DFT results

We ran r2SCAN+rVV10 on Nb3VS8 (space group P-6m2) and found that its volume is 19 Å³/atom.
We ran SevenNet-l3i5 (machine-learned potential) on CuTiF6 (space group I4/m) and found that its volume is 15 Å³/atom.
When ordered HfS1.2Te0.8 (space group P3m1) (+2.25% biaxial strain in the (0001) plane) is calculated with r2SCAN+D3(BJ), the volume is 26 Å³/atom.
When AuGaSe2 (space group P-4m2) is calculated with SevenNet-0 (machine-learned potential), the volume is 26 Å³/atom.